crystal & symmetry & system & functional & electron affinity (semilocal DFT) [eV] & ionisation potential from a semi-local functional [eV] \\
\hline
RbInCl₂F₂ & P4/mmm & (001) surface & r2SCAN+rVV10 & 3.50 & 7.58 \\
calcium hexafluoroplatinate (CaPtF$_{6}$) & R-3, No. 148 & (01-12) surface & r2SCAN+rVV10 & 5.15 & 8.39 \\
β-hafnium nitride bromide(0001) slab & - & - & r2SCAN+rVV10 & 4.25 & 6.39 \\
CuAlSiSe$_{4}$(100) slab & I-4, No. 82 & - & r2SCAN+rVV10 & 3.90 & 6.23 \\
PbCuAsS3 & Pmn21 & (110) surface & r2SCAN+rVV10 & 4.09 & 5.12 \\
CuGaSiSe$_{4}$(100) slab & I-4, No. 82 & - & r2SCAN+rVV10 & 4.11 & 6.04 \\
Pb3Mg4TiO12 & P1 & (-131) surface & r2SCAN+rVV10 & 5.65 & 7.50 \\
MgSnI$_{4}$(100) slab & P2/c, No. 13 & - & r2SCAN+rVV10 & 3.25 & 5.76 \\
Be$_{7}$Te$_{5}$Se$_{2}$(30-1) slab & C2, No. 5 & - & DFT (r2SCAN) & 3.11 & 5.56 \\
BaGe2Cl6 & C2/m & (001) surface & r2SCAN+rVV10 & 3.46 & 6.36 \\
magnesium gallium selenide (MgGa$_{2}$Se$_{4}$) & P-3m1, No. 164 & (0001) surface & r2SCAN+rVV10 & 4.42 & 5.32 \\
HgThV$_{2}$O$_{8}$(100) slab & I-4m2, No. 119 & - & r2SCAN+rVV10 & 4.78 & 7.83 \\
TlNbOBr$_{4}$(100) slab & C2, No. 5 & - & r2SCAN+rVV10 & 5.50 & 6.80 \\
BiCuW$_{2}$O$_{8}$(001) slab & P-1, No. 2 & - & r2SCAN+rVV10 & 3.28 & 4.56 \\
gallium oxybromide (GaOBr) & Pca2$_{1}$, No. 29 & (010) surface & r2SCAN+rVV10 & 4.68 & 7.16 \\
Hg$_{3}$SiO$_{2}$F$_{6}$(10-11) slab & P-3m1, No. 164 & - & r2SCAN+rVV10 & 5.98 & 8.44 \\
NaAg$_{2}$BiCl$_{6}$(0001) slab & R-3, No. 148 & - & r2SCAN+rVV10 & 4.06 & 7.54 \\
ScWReO8 & P3m1 & (11-20) surface & r2SCAN+rVV10 & 4.58 & 8.12 \\
Sn2OIF & Cmme & (021) surface & r2SCAN+rVV10 & 3.97 & 5.63 \\
ZnGaAlSe4 & I-4 & (100) surface & r2SCAN+rVV10 & 4.61 & 6.89 \\
ordered K$_{0.5}$Na$_{2.5}$P(010) slab & Immm, No. 71 & - & r2SCAN+rVV10 & 2.34 & 2.61 \\
LiSbO$_{2}$(010) slab & C2/c, No. 15 & - & r2SCAN+rVV10 & 3.04 & 5.22 \\
Sr$_{2}$InO$_{3}$Cl(001) slab & P4/nmm, No. 129 & - & r2SCAN+rVV10 & 2.96 & 5.85 \\
Pb$_{2}$(BO$_{3}$)Br(0001) slab & P321, No. 150 & - & r2SCAN+rVV10 & 3.04 & 6.67 \\
SrCd$_{2}$Br$_{6}$(0001) slab & R-3, No. 148 & - & r2SCAN+rVV10 & 4.06 & 7.62 \\
LiIn(IO$_{3}$)$_{4}$(001) slab & P-1, No. 2 & - & r2SCAN+rVV10 & 3.24 & 7.13 \\
niobium oxide diiodide (NbOI$_{2}$) & C2, No. 5 & (100) surface & r2SCAN+rVV10 & 4.29 & 5.37 \\
monoclinic silicon arsenide(20-1) slab & - & - & r2SCAN+rVV10 & 3.95 & 4.80 \\
SrPb$_{2}$O$_{2}$Cl$_{2}$(001) slab & C2/m, No. 12 & - & r2SCAN+rVV10 & 3.33 & 6.03 \\